* V5Fe6Sn (Immm), 119Sn Mössbauer spectrum: r²SCAN Sn IS vs. CaSnO3 or SnO2 1.27 mm/s, quadrupole splitting (QS) at the Sn site 0.19 mm/s, EFG tensor eigenvalue Vzz for Sn -2.27 ×10²¹ V/m², Sn quadrupolar asymmetry parameter ηQ 0.00
* Y2RuRhGe2 (Pmc2_1, #26): r²SCAN worst-axis resistivity scaling figure of merit ρ0 × λ 41.1 ×10⁻¹⁶ Ω m²
* TaNbIr2 (P4/mmm): r²SCAN imaginary part of the dielectric constant due to interband transitions at 3 eV 26, imaginary part of the dielectric constant due to interband transitions at 5 eV 14
* BaPd2SnS4 (I-42m, #121): r²SCAN average Bader volume of Ba 24.8 Å^3, average Bader volume of Pd 21.8 Å^3, average Bader volume of Sn 18.4 Å^3, average Bader volume of S 24.1 Å^3
* CsPbF5 (Imma, #74): r2SCAN shifted to the HSE06 gap index of refraction for a-polarized light (589 nm) 1.48, b-axis refractive index at 589 nm 1.52, n (E ∥ c, λ = 589 nm) 1.53
* Cu2NiSi (I-4m2, #119): r²SCAN modulus of rigidity 52.7 GPa, Young's modulus of elasticity 145 GPa, Poisson's ratio 0.37, ρ 7.98 g/cm^3, incompressibility K 191 GPa, universal anisotropy index A^U 3.1
* Fe2Pd6B (Fm-3m, #225): r²SCAN heat of formation -0.2 eV/atom
* MnAlTe4 (P2/m, #10): r2SCAN+rVV10 EFG tensor eigenvalue Vzz for Mn -0.22 ×10²¹ V/m², Mn quadrupolar asymmetry parameter ηQ 0.90, unsigned quadrupole coupling constant (QCC) of Mn 1.73 MHz, maximum manganese nuclear quadrupole resonance (NQR) frequency 0.466 MHz, EFG tensor eigenvalue Vzz for Al 0.17 ×10²¹ V/m², Al quadrupolar asymmetry parameter ηQ 0.18
* Pt2Ag3Au3 (Immm): r²SCAN Pt 5d contribution to N(EF) in states per eV per Pt atom 0.51, Ag 4d contribution to N(EF) in states per eV per Ag atom 0.064, Au 5d contribution to N(EF) in states per eV per Au atom 0.12
* Bi14MoO24 (I4/m): r²SCAN distance between the nearest molybdenum and oxygen atoms 1.84 Å, distance between the nearest bismuth and oxygen atoms 2.08 Å
* ScZr3 (Imm2): r²SCAN spectral reflectance R(λ) at 450 nm 60 %, spectral reflectance R(λ) at 550 nm 63 %, spectral reflectance R(λ) at 633 nm 61 %, spectral reflectance R(λ) at 650 nm 60 %
* La5Al3 (I4/mcm, #140): r²SCAN cell volume per atom 30 Å3/atom
* NASICON-type silver titanium phosphate: r²SCAN average Ag Bader charge 0.78 e, average Ti Bader charge 2.48 e, average P Bader charge 3.91 e, average O Bader charge -1.46 e
* HfMnZn4 (F-43m, #216): r²SCAN largest on-site spin moment (sphere-integrated) 3.50 μ_B
* Ca2ZnIn2 (Amm2): r²SCAN modulus of rigidity 23.3 GPa, Young's modulus of elasticity 58.5 GPa, Poisson's ratio 0.26, ρ 4.83 g/cm^3, incompressibility K 38.1 GPa, universal anisotropy index A^U 1.0
* Ni2SbTe (P-6m2, #187): r²SCAN 3d orbital population per Ni atom (occupied states) 8.9, occupied Ni 3d band centre relative to EF -2.11 eV, 5s orbital population per Sb atom (occupied states) 1.8, occupied Sb 5s band centre relative to EF -9.88 eV, 5p orbital population per Sb atom (occupied states) 3.4, occupied Sb 5p band centre relative to EF -4.07 eV